DFT results

Within MACE-MPA-0 (machine-learned potential), PdSn3 (Pmmn) ((001) biaxial strain, ε = -1%) is found to have an energy relative to the unstrained cell of 0.935 meV/atom and a mean in-plane stress, positive in tension of -0.635 GPa. Within MACE-MPA-0 (machine-learned potential), YNbSe4 (C2/c) ((100) biaxial strain, ε = +0.75%) is found to have an energy relative to the unstrained cell of 0.570 meV/atom and a mean in-plane stress, positive in tension of 0.490 GPa. Ag5Cu3 (I4mm) (-3% uniaxial strain along [100]) was studied in EAM (force field), where its energy relative to the unstrained cell equals 2.580 meV/atom and its uniaxial stress, positive in tension equals -1.700 GPa. MgCdGe (F-43m) (+0.75% [111] uniaxial strain) was studied in HSE06, where its energy relative to the unstrained cell equals 0.390 meV/atom and its uniaxial stress, positive in tension equals 0.741 GPa. Al4Ni3Ag (P-4m2) (+0.8% [001] uniaxial strain) was studied in EAM (force field), where its energy relative to the unstrained cell equals 0.185 meV/atom and its uniaxial stress, positive in tension equals 0.515 GPa. Within mBEEF, Al2PAs (R3m) (-2.4% biaxial strain in the (10-10) plane, other dimensions held) is found to have an energy relative to the unstrained cell of 17.17 meV/atom and a mean in-plane stress, positive in tension of -5.480 GPa. La3Ni2S6 (I4/mmm) ((001) biaxial strain, ε = +1.2%) was studied in HSE06, where its energy relative to the unstrained cell equals 3.725 meV/atom and its mean in-plane stress, positive in tension equals 2.221 GPa. Ti2CuAl3 (P63/mmc) (strained +2.4% in shear between [11-20] and [0001]) was studied in EAM (force field) (remark: doubtful: it relaxed to a cell whose proportions differ from the given one's by over 8%), where its energy relative to the unstrained cell equals 0.562 meV/atom and its shear stress equals 0.474 GPa. Within TPSS, rhombohedral ScCuO2 ((0001) biaxial strain, ε = +4.5%) is found to have an energy relative to the unstrained cell of 32.41 meV/atom and a mean in-plane stress, positive in tension of 8.674 GPa. Within PBEsol, rock-salt RbF (Fm-3m) (+1% [110] uniaxial strain) is found to have an energy relative to the unstrained cell of 0.222 meV/atom and a uniaxial stress, positive in tension of 0.291 GPa. Within SOGGA11, Sn5SSe3Te (I4mm) (-2% [001] uniaxial strain) is found to have an energy relative to the unstrained cell of 6.682 meV/atom and a uniaxial stress, positive in tension of -3.900 GPa. Within PBEsol, Ba4Zr3S10 (I4/mmm) (-1.5% [110] uniaxial strain) is found to have an energy relative to the unstrained cell of 1.517 meV/atom and a uniaxial stress, positive in tension of -1.271 GPa. Within r²SCAN, Ca2Nb2O7 (C2/m) ((001) biaxial strain, ε = +1%) is found to have an energy relative to the unstrained cell of 1.082 meV/atom and a mean in-plane stress, positive in tension of 1.156 GPa. BaRuPF (P4/nmm) (+2% uniaxial strain along [100]) was studied in PET-MAD-S 1.6 (machine-learned potential), where its energy relative to the unstrained cell equals 2.844 meV/atom and its uniaxial stress, positive in tension equals 2.373 GPa. Within EAM (force field), Co3Pd4Ni (Pmm2) (+1% uniaxial strain along [010]) is found to have an energy relative to the unstrained cell of 0.733 meV/atom and a uniaxial stress, positive in tension of 1.787 GPa. Ti2Ta2Nb2C3 (C2/m) ((001) biaxial strain, ε = +1.5%) was studied in SevenNet-0 (machine-learned potential), where its energy relative to the unstrained cell equals 6.321 meV/atom and its mean in-plane stress, positive in tension equals 4.795 GPa. R-phase NiTi (P-3) (strained +2.25% in shear between [0001] and [1-100]) was studied in MEAM (force field) (remark: doubtful: this method may have relaxed the cell to another structure than the given one), where its energy relative to the unstrained cell equals 0.283 meV/atom and its shear stress equals 0.382 GPa. CuAu-type NbIr (-1% [001] uniaxial strain) was studied in r²SCAN (remark: doubtful), where its energy relative to the unstrained cell equals 2.041 meV/atom. MgBe3Se4 (P-43m) ((001) biaxial strain, ε = -3%) was studied in GFN1-xTB (tight binding), where its energy relative to the unstrained cell equals 14.32 meV/atom and its mean in-plane stress, positive in tension equals -4.242 GPa. Ca4HfPtO8 (P2/m) ((010) biaxial strain, ε = -3%) was studied in PET-OMAD-S (machine-learned potential), where its energy relative to the unstrained cell equals 19.19 meV/atom and its mean in-plane stress, positive in tension equals -8.349 GPa. Within GFN1-xTB (tight binding), MoRu6 (C2/m) (-2.4% biaxial strain in the (001) plane, other dimensions held) is found to have an energy relative to the unstrained cell of 21.72 meV/atom and a mean in-plane stress, positive in tension of -10.95 GPa. GaAlPAs (Pmm2) ((001) biaxial strain, ε = -2%) was studied in GFN1-xTB (tight binding), where its energy relative to the unstrained cell equals 5.653 meV/atom and its mean in-plane stress, positive in tension equals -2.107 GPa. BiTiF6 (R-3) (+1.5% [0001] uniaxial strain) was studied in PET-OMat-S (machine-learned potential) (remark: doubtful: it relaxed to a cell whose proportions differ from the given one's by over 8%), where its energy relative to the unstrained cell equals 0.311 meV/atom and its uniaxial stress, positive in tension equals 0.353 GPa. hexagonal TiB2 (strained +3.38% in shear between [1-100] and [11-20]) was studied in SevenNet-0 (machine-learned potential), where its energy relative to the unstrained cell equals 3.955 meV/atom and its shear stress equals 4.373 GPa.